monoclinic Zr4Ta2SiC4 [C2/m], at a pressure of 8 GPa | DFT-PBEsol | density of states within about 0.4 eV of the Fermi level 0.328 states/eV per atom
tetragonal In4Al2Sb3As3 [P-4m2] | DFT-r2SCAN | computed band gap 0.2 eV
Mo2VReS8 [Imm2], -2.4% biaxial strain in the (010) plane | PET-OMat-S+D3(BJ) (machine-learned potential) | energy relative to the unstrained cell 15.70 meV/atom | mean in-plane stress, positive in tension -6.205 GPa
cubic Li2CdSi [Fm-3m] | DFT-PBEsol | volume 15 Å³ per atom